We ran r2SCAN meta-GGA on Zr2Cr4Fe3C3 (C2/c) and found that its electrons per atom (filled shells, C 2p) is 3.2 and its band centre from the Fermi level (filled shells, C 2p) is -4.59 eV.
We ran r2SCAN shifted to the HSE06 gap on PaCmO4 (R-3m, #166) and found that its onset of direct absorption at 1 per μm is 4.01 eV, its calculated onset above band gap is 0.05 eV, its onset of direct absorption at 10 per μm is 4.94 eV, its direct absorption at 589 nm is 0.00 per μm and its efficiency of an ideal solar cell 0.5 μm thick by direct absorption is 0.0 %.